monoclinic VHfO4 [P2_1/c, monoclinic], +1.6% strain applied along the [010] axis / DFT-PBEsol / volume: 11.0 Å³ per atom
tetragonal Pb2MnBa [I4/mmm, tetragonal] / PET-OMat-S (machine-learned potential) (remark: not the ground state) / elastic constant C44: 7.80 GPa / Poisson's ratio (Hill average): 0.319 / longitudinal speed of sound in a polycrystal: 2.279 km/s / transverse speed of sound in a polycrystal: 1.175 km/s / elastic Debye temperature: 121.2 K
Ta3As5 [Pmmm] / DFT-PBEsol / density of states within about 0.2 eV of the Fermi level: 0.548 states/eV per atom
rhombohedral Zr3Si3N8 [R3, rhombohedral], biaxial ε∥ = +2.4%, (0001) plane / DFT-r2SCAN / energy relative to the unstrained cell: 11.23 meV/atom / mean in-plane stress, positive in tension: 6.158 GPa
monoclinic Al3Ga3Au2Ir2 [Pm, monoclinic] / DFT-PBE (remark: doubtful: it includes the strain energy of another functional's geometry) / formation energy: -0.46 eV per atom
cubic ordered Al0.75In0.25As [P-43m, cubic], +1% strain applied along the [110] axis / DFT-PBE (remark: doubtful) / static dielectric constant: 13.2
CdI2-type SnSe2 / PBE+D3(BJ) / bulk modulus: 35 GPa
rutile TiO2 [P42/mnm], +2.4% biaxial strain in the (100) plane / GW (G0W0 from LDA) / theoretical smallest direct gap: 3.256 eV [observed: unstrained TiO2 (rutile, P42/mnm): smallest direct gap 3.2 eV]
InTaPCl, nanosheet, +3% in-plane biaxial strain / DFT (LDA) / energy relative to the unstrained cell: 18.05 meV/atom / mean in-plane stress, positive in tension: 4.337 N/m
rhombohedral AsPSeTe2 [R3m, rhombohedral] / PBE+D3(BJ) (remark: doubtful: the gap is so narrow that the bands may be inverted) / mean electron effective mass: 0.07 electron masses
monoclinic H2CoSeO5 [C2/c, monoclinic] / DFT-PBE / largest spin moment on one atom: 2.552 μB
tetragonal SnTl2Ca [P4/mmm, tetragonal] / PET-OMAD-S (machine-learned potential) / lowest optical phonon at the zone centre (negative if imaginary): 50.47 cm⁻¹